DFT results

bulk LaF3 (P-3c1), etch reaction LaF3(s) + Htfac(g) → LaF2(tfac)(g) + HF(g) (tfac = trifluoroacetylacetonate)
functional: HSE06-D3(BJ)//r2SCAN+rVV10
remark: only r2SCAN+rVV10 has a lab check's verdict
overall reaction energy, normalized per atom removed: 3.91 eV

fluorinated monoclinic HfO2(-111), with 18.3 F per nm², reaction Hf* + 4 F* + 4 Hhfac(g) → Hf vacancy + Hf(hfac)4(g) + 4 HF(g) at a top Hf atom (originally bonded to 6 F; already out on the surface, 6.3 Å from its lattice site), in a rebuilt form of the surface, 1.31 nm² cell
functional: ωB97M-V//r2SCAN+rVV10
remark: r2SCAN+rVV10 missed its lab check on which materials etch; the surface has many rebuilt forms, and lower ones may exist; the surface is metastable, as it has a lower form
overall reaction energy, normalized per atom removed: 1.62 eV

bulk PbF2 (Fm-3m), etch reaction PbF2(s) + 2 HI(g) → PbI2(g) + 2 HF(g)
functional: RPBE//r2SCAN+rVV10
remark: only r2SCAN+rVV10 has a lab check's verdict
overall reaction energy, normalized per atom removed: 0.11 eV

β-ZrF4(100), reaction Zr* + 4 F* + 3 Htfac(g) → Zr vacancy + ZrF(tfac)3(g) + 3 HF(g) (tfac = trifluoroacetylacetonate) at a top Zr atom (originally bonded to 6 F), 1.54 nm² cell
functional: ωB97M-V//r2SCAN+rVV10
remark: r2SCAN+rVV10 missed its lab check on which materials etch
overall reaction energy, normalized per atom removed: 2.93 eV

InF3(01-12), reaction In* + 3 F* + iPrOH(g) → In vacancy + InF2(OiPr)(g) + HF(g) at a top In atom (originally bonded to 6 F), 1.17 nm² cell
functional: RPBE//r2SCAN+rVV10
remark: r2SCAN+rVV10 missed its lab check on which materials etch
overall reaction energy, normalized per atom removed: 3.61 eV

SrF2 bulk phase (Fm-3m), etch reaction SrF2(s) + 2 HCOOH(g) → Sr(HCOO)2(g) + 2 HF(g)
functional: rev-vdW-DF2//r2SCAN+rVV10
remark: only r2SCAN+rVV10 has a lab check's verdict
overall reaction energy, normalized per atom removed: 3.54 eV

FeF3(01-12) at its fivefold site, reaction Fe* + 3 F* + 2 Hhfac(g) → Fe vacancy + FeF(hfac)2(g) + 2 HF(g) at a top Fe atom (originally bonded to 5 F), 1.33 nm² cell
functional: RPBE//r2SCAN+rVV10
remark: r2SCAN+rVV10 missed its lab check on which materials etch
overall reaction energy, normalized per atom removed: 1.96 eV

CdF2(111), reaction Cd* + 2 F* + HNMe2(g) → Cd vacancy + CdF(NMe2)(g) + HF(g) at a top Cd atom (originally bonded to 7 F), 1.50 nm² cell
functional: RPBE//r2SCAN+rVV10
remark: r2SCAN+rVV10 missed its lab check on which materials etch
overall reaction energy, normalized per atom removed: 3.05 eV

clean (0001) facet of α-Al2O3, reaction Al* + 3 HCl(g) + 2 N2H4(g) → Al vacancy holding 3 H + AlCl3(N2H4)2(g) at a top Al atom (originally bonded to 3 O), 1.37 nm² slab cell
functional: r2SCAN+rVV10
remark: not checked against measurements
overall reaction energy, normalized per atom removed: -4.38 eV

LiF bulk phase (Fm-3m), etch reaction LiF(s) + Hacnac(g) → Li(acnac)(g) + HF(g) (acnac = 4-iminopent-2-en-2-olate)
functional: ωB97M-V//r2SCAN+rVV10
remark: only r2SCAN+rVV10 has a lab check's verdict
overall reaction energy, normalized per atom removed: 2.61 eV

YF3(010) plus one YF3 unit, reaction Y* + 3 F* + CH4(g) → YF2(CH3)(g) + HF(g) at the added Y atom (originally bonded to 6 F), 1.66 nm² slab cell
functional: ωB97M-V//r2SCAN+rVV10
remark: r2SCAN+rVV10 missed its lab check on which materials etch
overall reaction energy, normalized per atom removed: 6.11 eV

GaF3 bulk phase (R-3c), etch reaction GaF3(s) + CO(g) → GaF3(CO)(g)
functional: r2SCAN+rVV10
overall reaction energy, normalized per atom removed: 2.31 eV

(010) surface of fluorinated β-Ga2O3, 11.6 F atoms/nm², reaction Ga* + 3 F* + 2 NH3(g) → Ga vacancy + GaF(NH2)2(g) + 2 HF(g) at a top Ga atom (originally bonded to 3 F and 2 O), 1.37 nm² slab cell
functional: rev-vdW-DF2//r2SCAN+rVV10
remark: r2SCAN+rVV10 missed its lab check on which materials etch; the surface is metastable, as it has a lower form
overall reaction energy, normalized per atom removed: 4.66 eV

CoF2 bulk phase (P42/mnm), etch reaction CoF2(s) + HCl(g) → CoFCl(g) + HF(g)
functional: HSE06-D3(BJ)//r2SCAN+rVV10
remark: only r2SCAN+rVV10 has a lab check's verdict
overall reaction energy, normalized per atom removed: 2.53 eV

(001) facet of SnF4, reaction Sn* + 4 F* + 2 Hacnac(g) → Sn vacancy + SnF2(acnac)2(g) + 2 HF(g) (acnac = 4-iminopent-2-en-2-olate) at a top Sn atom (originally bonded to 6 F), 1.65 nm² slab cell
functional: HSE06-D3(BJ)//r2SCAN+rVV10
remark: r2SCAN+rVV10 missed its lab check on which materials etch
overall reaction energy, normalized per atom removed: 2.99 eV

fluorine-terminated rutile SnO2(110) at 9.3 F nm⁻², reaction Sn* + 4 F* + 4 SiH4(g) → Sn vacancy + SnH4(g) + 4 SiH3F(g) at a top Sn atom (originally bonded to 5 O and 1 F), 1.29 nm² slab cell
functional: HSE06-D3(BJ)//r2SCAN+rVV10
remark: r2SCAN+rVV10 missed its lab check on which materials etch; sensitive to the slab's thickness; the last uptake includes an O atom's return to its site
overall reaction energy, normalized per atom removed: 2.54 eV

(110) facet of MgF2, reaction Mg* + 2 F* + 2 CH3SH(g) → Mg vacancy + Mg(SCH3)2(g) + 2 HF(g) at a top Mg atom (originally bonded to 5 F), 1.58 nm² slab cell
functional: r2SCAN+rVV10
remark: this method missed its lab check on which materials etch
overall reaction energy, normalized per atom removed: 7.63 eV

CoCl2(10-14) with one added CoCl2 unit, reaction Co* + 2 Cl* + Hhfac(g) → CoCl(hfac)(g) + HCl(g) at the added Co atom (originally bonded to 4 Cl), 1.49 nm² cell
functional: HSE06-D3(BJ)//r2SCAN+rVV10
remark: r2SCAN+rVV10 missed its lab check on which materials etch
overall reaction energy, normalized per atom removed: 1.16 eV

NiCl2(10-14), reaction Ni* + 2 Cl* + 2 NH3(g) → Ni vacancy + Ni(NH2)2(g) + 2 HCl(g) at a top Ni atom (originally bonded to 5 Cl), 1.44 nm² cell
functional: RPBE//r2SCAN+rVV10
remark: r2SCAN+rVV10 missed its lab check on which materials etch; another spin state is close in energy; its electronic state is in doubt
overall reaction energy, normalized per atom removed: 3.25 eV

(110) facet of α-PdCl2, reaction Pd* + 2 Cl* + HI(g) → Pd vacancy + PdClI(g) + HCl(g) at a top Pd atom (originally bonded to 4 Cl), 1.55 nm² slab cell
functional: rev-vdW-DF2//r2SCAN+rVV10
remark: r2SCAN+rVV10 missed its lab check on which materials etch; another spin state is close in energy
overall reaction energy, normalized per atom removed: 4.02 eV

ZrF4 in the amorphous phase, reaction Zr* + 4 F* + 3 Hacac(g) → Zr vacancy + ZrF(acac)3(g) + 3 HF(g) at a top Zr atom (originally bonded to 6 F), 1.39 nm² slab cell
functional: r2SCAN+rVV10
remark: this method missed its lab check on which materials etch; one site of one small amorphous model
overall reaction energy, normalized per atom removed: 2.77 eV

CaO (100) surface, no adsorbates, reaction Ca* + 2 HCl(g) + NH3(g) → Ca vacancy holding 2 H + CaCl2(NH3)(g) at a top Ca atom (originally bonded to 5 O), 1.37 nm² slab cell
functional: r2SCAN+rVV10
remark: not checked against measurements
overall reaction energy, normalized per atom removed: -0.94 eV

amorphous HfOF2, reaction Hf* + 4 F* + 3 HCOOH(g) → Hf vacancy + HfF(HCOO)3(g) + 3 HF(g) at a top Hf atom (originally bonded to 6 F), 1.39 nm² cell
functional: HSE06-D3(BJ)//r2SCAN+rVV10
remark: r2SCAN+rVV10 missed its lab check on which materials etch; one site of one small amorphous model
overall reaction energy, normalized per atom removed: 3.02 eV

chlorinated m-HfO2(-111) with 9.2 Cl/nm², reaction Hf* + 4 Cl* + CNCH3(g) → Hf vacancy + HfCl4(CNCH3)(g) at a top Hf atom (originally bonded to 4 O and 3 Cl), 1.31 nm² slab cell
functional: ωB97M-V//r2SCAN+rVV10
remark: not checked against measurements; includes the strain of a crowded layer; may include a rearrangement of the surface
overall reaction energy, normalized per atom removed: 0.98 eV

(110) facet of ZnF2, reaction Zn* + 2 F* + PEt3(g) → Zn vacancy + ZnF2(PEt3)(g) at a top Zn atom (originally bonded to 5 F), 1.65 nm² slab cell
functional: RPBE//r2SCAN+rVV10
remark: not checked against measurements
overall reaction energy, normalized per atom removed: 1.00 eV

(111) facet of BaF2, reaction Ba* + 2 F* + SiH4(g) → Ba vacancy + BaHF(g) + SiH3F(g) at a top Ba atom (originally bonded to 7 F), 1.48 nm² slab cell
functional: ωB97M-V//r2SCAN+rVV10
remark: r2SCAN+rVV10 missed its lab check on which materials etch
overall reaction energy, normalized per atom removed: 7.36 eV

(110) facet of CuBr, reaction Cu* + Br* + PMe3(g) → Cu vacancy + CuBr(PMe3)(g) at a top Cu atom (originally bonded to 3 Br), 1.78 nm² slab cell
functional: RPBE//r2SCAN+rVV10
remark: not checked against measurements; the whole slab distorted, so it may not be the real surface
overall reaction energy, normalized per atom removed: -0.54 eV

fivefold site on the (01-12) surface of CrF3, reaction Cr* + 3 F* + 3 HCl(g) → Cr vacancy + CrCl3(g) + 3 HF(g) at a top Cr atom (originally bonded to 5 F), 1.27 nm² slab cell
functional: HSE06-D3(BJ)//r2SCAN+rVV10
remark: r2SCAN+rVV10 missed its lab check on which materials etch; includes a rearrangement of the surface
overall reaction energy, normalized per atom removed: 5.42 eV

CuI bulk phase (F-43m), etch reaction CuI(s) + PMe3(g) → CuI(PMe3)(g)
functional: RPBE//r2SCAN+rVV10
remark: only r2SCAN+rVV10 has a lab check's verdict
overall reaction energy, normalized per atom removed: -0.54 eV

Sc2O3 bulk phase (Ia-3), etch reaction 1/2 Sc2O3(s) + 3 CH3OH(g) → Sc(OCH3)3(g) + 1.5 H2O(g)
functional: ωB97M-V//r2SCAN+rVV10
remark: only r2SCAN+rVV10 has a lab check's verdict
overall reaction energy, normalized per atom removed: 2.84 eV

(110) facet of NiF2, reaction Ni* + 2 F* + TMEDA(g) → Ni vacancy + NiF2(TMEDA)(g) (TMEDA = tetramethylethylenediamine) at a top Ni atom (originally bonded to 5 F), 1.20 nm² slab cell
functional: r2SCAN+rVV10
remark: not checked against measurements; another spin state is close in energy
overall reaction energy, normalized per atom removed: 3.26 eV

FeCl2(10-14), reaction Fe* + 2 Cl* + HI(g) → Fe vacancy + FeClI(g) + HCl(g) at a top Fe atom (originally bonded to 5 Cl), 1.50 nm² cell
functional: rev-vdW-DF2//r2SCAN+rVV10
remark: r2SCAN+rVV10 missed its lab check on which materials etch; includes a rearrangement of the surface; its electronic state is in doubt; the vacancy's form may be peculiar to r2SCAN+rVV10
overall reaction energy, normalized per atom removed: 1.42 eV